Calculated properties

compound	space group	case	functional	remark	result
surface step AlH2(acac)* → AlH2* + acac* on the Ir(111) surface	-	acac: acetylacetonate	optB88-vdW//rev-vdW-DF2	the same calculation in rev-vdW-DF2 missed its lab check; the path may rise further; the barrier may be far too high, as the path may not begin at the reactant's lowest pose; only an estimate, as no saddle converged	apparent activation barrier, referenced to the gas-phase reactant -0.15 eV
O vacancy with added N near the interface of orthorhombic Hf0.5Zr0.5O2(100) on amorphous SiO2	-	in orthorhombic Hf0.5Zr0.5O2, 0.3 Å from interface 1	HISS	one site in one model; includes a wider rearrangement of the stack; the same calculation in HSE06 missed its lab check	E(+3/0) − Ev, orthorhombic Hf0.5Zr0.5O2 2.75 eV; E(+3/-1) − Ev, orthorhombic Hf0.5Zr0.5O2 2.77 eV
Si3N4 (amorphous, 4.3 NH2 + 4.3 NH per nm²)	-	surface N atom (bonded to H and 2 Si; 3.5 Å below the adsorbate-free surface's top heavy atom) beside reacted MoF6 (split into F5Mo (on N) and F (on Si)), surface concentration Γ = 0.86 nm⁻²	r²SCAN ΔSCF on r²SCAN+rVV10 geometries	its lab check passed, but had no case like this; one small patch, and a learned potential made the glass; the surface is metastable, as it has a lower form; other products may be lower	N 1s XPS peak position on a binding-energy scale zeroed at the adsorbate-free surface's vacuum level and calibrated with one measured line 401.89 eV; N 1s binding energy shift relative to the substrate peak 0.87 eV; initial-state contribution to the N 1s core-level shift relative to the substrate peak 0.69 eV; relaxation contribution to the N 1s chemical shift with respect to the substrate peak 0.18 eV
second transition state in the aqueous oxidation of the Si-Si bond of SiH2(OH)-Si(GeH3)3 (a cluster model of SiGe) by HO2⁻	-	3 further explicit waters, etchant at 1 mol/L, multistep oxidation; at this point: Si-O forms, Si-Si breaks, O-O breaks and H transfer	ωB97M-V/SMD//B3LYP-D4	-	WBI(Si–Si_leaving) 0.61; partial charge on the central Si from IAO population analysis 1.09 e; net atomic charge of the leaving Si from IAO population analysis -0.08 e
amorphous SiOCN with 11% H (modelled as Si40O40N18C10H14)	-	one H2O molecule, at one cell's bottleneck, in a ring of 9 Si, 2 C, 2 N and 5 O atoms, centred 2.24 Å from the nearest atom of the undisturbed glass, closest contact O to H 2.26 Å	transition-state theory on r²SCAN+rVV10	not checked against measurements; the glass is a bond-switching model; for the intact gas, which may also react with the glass; uncertain by an order of magnitude or more; a real film may be far more permeable	log₁₀[P/(mol m⁻¹ s⁻¹ Pa⁻¹)] (that cell, dilute gas, 200 °C) -16.2; log₁₀[P/(mol m⁻¹ s⁻¹ Pa⁻¹)] (that cell, dilute gas, 400 °C) -15.8
non-crystalline In–Ga–Zn oxide with [In]:[Ga]:[Zn] = 2:1:1	-	O atom (bonded to 3 In and 1 Ga at 1.89 to 2.24 Å), quenched structure 5, no defects	LAK on r²SCAN geometries	such values missed their lab check; a learned potential made the glass	C_Q(¹⁷O) -3.23 MHz
monoclinic HfO2	#14	ruthenium substituting for hafnium, M_tot = 2 μ_B at q = 0, M_tot = 1 μ_B at q = -1	DD-r²SCAN	such values missed their lab check	luminescence band width at 0 K for capture of an electron by the defect with charge 0 0.54 eV
elementary step SiBrI3* + * → SiBrI2* + I* on tetragonal WSi2(112) with Si termination	-	-	harmonic transition-state theory on rev-vdW-DF2	this method missed its lab check on barriers; an adsorbate has partly split	log₁₀ of the forward rate constant kf (s⁻¹) at 200 °C 11.5; log₁₀ of the forward rate constant kf (s⁻¹) at 300 °C 11.5; log₁₀ of the forward rate constant kf (s⁻¹) at 400 °C 11.6